PBEsol run on Al4YMg (Immm) finished: formation energy from the elements = -0.27 eV/atom
r²SCAN run on Ti2InN (R-3m), (11-20) surface, 6.1 Å film finished: near-Fermi-level density of states (DOS, window half-width ≈ 0.2 eV) = 0.619 states/eV per atom
PET-MAD-S 1.6 (machine-learned potential) run on Pb4Si4Ge5C3 (Imm2) finished: Hill-averaged shear modulus G_H = 26.14 GPa, VRH Young's modulus = 69.20 GPa, maximum zone-centre phonon frequency ω_max of the modelled cell = 827.6 cm-1, Voigt-Reuss-Hill Poisson ratio ν_VRH = 0.324, speed of sound (longitudinal, polycrystalline) = 3.924 km/s, isotropic aggregate V_S = 2.005 km/s
r2SCAN+SOC run on CsHIF7 (P-1) (remark: doubtful: it includes the strain energy of another functional's geometry) finished: formation energy from the elements = -2.04 eV/atom
r²SCAN run on PdMoTi2 (Fm-3m) finished: near-Fermi-level density of states (DOS, window half-width ≈ 0.2 eV) = 0.426 states/eV per atom, average Fermi velocity = 3.915 10⁵ m/s
HSE06 run on Ti3Pb2O8 (C2/m), (110)-oriented surface, 16.0 Å film finished: computed bandgap energy = 3.53 eV
LDA run on CsHg2GaSe4 (I222), (001) surface, 4.6 Å film (remark: doubtful: it includes the strain energy of another functional's geometry) finished: γ_surf = 0.21 J m⁻²
HSE06 run on Sn3Pd2RhYLa2 (Amm2), (010)-oriented surface, 19.6 Å film finished: E_vac − E_F = 2.61 eV
r²SCAN run on Au5Ag4Al (P4/mmm) finished: near-Fermi-level density of states (DOS, window half-width ≈ 0.2 eV) = 0.256 states/eV per atom
r2SCAN+rVV10 run on TaLa2N3O (Immm) finished: formation energy from the elements = -2.09 eV/atom
PBEsol run on BaSrIn (F-43m) finished: formation energy from the elements = -0.23 eV/atom
GAM run on VMnCsCl6 (P312), neutral interstitial O (O_i), 27-atom cell finished: near-Fermi-level density of states (DOS, window half-width ≈ 0.4 eV) = 0.529 states/eV per atom, spin polarization P close to the Fermi level = 100 %, total spin magnetic moment of the cell = 19 μ_B, largest atomic spin magnetic moment = 4.532 μ_B
PBEsol run on Ni5Pt2Mn3 (Pmmm), (110)-oriented surface, 4.2 Å film finished: near-Fermi-level density of states (DOS, window half-width ≈ 0.2 eV) = 1.276 states/eV per atom, spin polarization P close to the Fermi level = -15.50 %, largest atomic spin magnetic moment = 3.601 μ_B
DD-RSH-CAM run on InAl2P2As (P63mc), Ge substituting for As, 1 in 8 (remark: doubtful) finished: computed largest energy gap near the Fermi level = 0.688 eV, total spin magnetic moment of the cell = 0.000 μ_B, largest atomic spin magnetic moment = 0.000 μ_B
r2SCAN+SOC run on Y2PTe (R-3m), (11-20)-oriented surface, 8.1 Å film finished: computed bandgap energy = 0.00 eV
HISS run on OsCs2O2Cl4 (I4/mmm), (100)-oriented surface, 3.6 Å film finished: computed bandgap energy = 4.35 eV